Calculated properties

Within r2SCAN ΔSCF on r2SCAN+rVV10 geometries, a surface O atom (bonded to 3 Hf, and to Zr of the adsorbate; 0.5 Å below the adsorbate-free surface's top heavy atom; one of 2 alike) beside the adsorbed product of the step Zr(NMe2)4 → Zr(NMe2)3* + NMe2* on bare (-111) surface of monoclinic HfO2 (coverage 0.76 per nm²) (remark: its lab check passed, but had no case like this; the product may have lower forms) is found to have an EB(O 1s) (adsorbate-free surface E_vac = 0, calibrated to one experimental line) of 535.47 eV, a ΔBE(O 1s) vs. the substrate peak of -0.02 eV, an O 1s core-level shift excluding final-state screening, relative to the same line of the substrate of 0.11 eV and a core-hole screening contribution to the O 1s BE shift relative to the substrate signal of -0.13 eV.
An O atom (bonded to H and C, and to Si of the surface; donating an H bond to F) of intact adsorbed MeOH on α-quartz SiO2(0001) with 9.7 F per nm² (coverage 0.70 per nm²) was studied in PBEsol ΔSCF on r2SCAN+rVV10 geometries (remark: its lab check passed, but had no case like this), where its EB(O 1s) (adsorbate-free surface E_vac = 0, calibrated to one experimental line) equals 540.24 eV and its ΔBE(O 1s) vs. the substrate peak equals 1.31 eV.